| Crystal | Symmetry | System | Theory | Remark | Mean electron mass [m_e] | experiment |
|---|---|---|---|---|---|---|
| BeS2 | Cccm | +4.5% biaxial strain in the (001) plane, other dimensions held | SCAN | - | 0.31 | - |
| Li3 O12 Ta1 Te4 | P1 | under biaxial strain of -1.5% in the (001) plane | GLLB-SC | - | 1.23 | - |
| ordered Mg1.5Zn1.5WN4 | Pm | under biaxial strain of +3% in the (001) plane | PBEsol | - | 1.34 | - |
| ordered Hf0.25Ti0.75O2 | Cm | - | PBEsol | doubtful | 2.51 | - |
| Ba2ZrSnO6 | P4/mmm | - | mBJ | - | 0.34 | - |
| Ge3 N8 Zr3 | Imm2 | -1% uniaxial deformation along [001] | PBEsol | - | 0.25 | - |
| ordered Hf0.5Zr0.5Cl4 | P-1 | under biaxial strain of -3.6% in the (100) plane | PBE+D3(BJ) | - | 3.99 | - |
| Ge1 O6 Si2 | C222 | under biaxial strain of -2% in the (001) plane | PBE | - | 0.54 | - |
| WMoTe4 | - | sheet, +3% uniaxial strain along a shortest lattice vector | GLLB-SC | doubtful: the k-points may have missed a band edge, or a crossing of bands | 0.38 | - |
| ordered Bi2S1.5Te1.5 | - | ultrathin sheet, in-plane uniaxial ε = +2%, ⊥ shortest lattice translation | PBEsol | - | 0.11 | - |
| Na1 Sb1 | P21/c | under biaxial strain of -1.6% in the (100) plane | PBEsol | - | 0.24 | - |
| TiO2(B) | - | +3.6% uniaxial deformation along [010] | PBEsol | - | 2.54 | unstrained TiO2 (anatase, I41/amd): electron mass 1 m_e (smallest effective mass, slightly oxygen-deficient) |
| S1 Se1 W1 | - | ultrathin sheet, strained -1% along both in-plane axes | PBEsol | - | 0.60 | - |
| LiLaW2Se8 | I-4 | - | RPBE | - | 0.82 | - |
| HfGeSi2O8 | I-4m2 | - | PBEsol | - | 0.37 | - |
| Be5 Cd3 Hg3 S12 Zn1 | P31m | under biaxial strain of -1.5% in the (0001) plane | PBE | - | 0.16 | - |
| N2 Si1 Zn1 | P3m1 | - | PBEsol | - | 0.23 | - |
| ordered Ge0.25Si0.75 | P2/m | +0.5% uniaxial deformation along [100] | PBE | doubtful: the gap is so narrow that the bands may be inverted | 0.27 | - |
| Ge1 Hf2 O6 | C2 | - | PBEsol | - | 0.63 | - |
| Al2 Ga1 Lu1 O6 | C2/m | - | optB88-vdW | - | 0.39 | - |
| Ge1 O8 Ti3 | C2/m | - | PBEsol | - | 0.77 | - |
| Ag1 Al2 Cu1 Se4 | I-4 | +2% biaxial strain in (001), no Poisson relaxation | PBEsol | - | 0.10 | - |
| Ge1 O8 Si2 Zr1 | P2/m | +2% biaxial strain in (100), no Poisson relaxation | r2SCAN | - | 0.61 | - |
| Ca1 Cl2 Cs2 H2 | P4/mmm | in the Rb2CaH2Cl2 lattice | LDA | - | 1.19 | - |
| ordered MoSe0.5S1.5 | - | ultrathin sheet, uniaxially strained by -1.2% along a shortest lattice vector | PBEsol | - | 0.60 | - |
| Al1 N4 Sc2 Y1 | Cccm | - | PBEsol | doubtful | 0.20 | - |
| Cl4 Cs1 In1 | R-3m | - | PBEsol | - | 0.48 | - |
| δ-GaSe | P63mc | - | rev-vdW-DF2 | - | 0.10 | GaSe (phase not stated): electron mass 0.3 m_e (along c, direct-gap conduction band minimum) |
| ZrTi3O8 | P-4m2 | -2.4% biaxial strain in the (110) plane | PBE | - | 0.67 | - |
| ordered K1.5Na0.5CrO4 | P-3m1 | +3% [0001] uniaxial strain, lateral dimensions fixed | LDA | doubtful | 4.85 | - |
| wurtzite BP | P63mc | - | GFN1-xTB (tight binding) | - | 0.54 | BP (zincblende, F-43m): electron mass 0.67 m_e (300 K) |
| Al1 O2 Rb1 | Fd-3m | +3% biaxial strain in (110), no Poisson relaxation | PBE | - | 0.39 | - |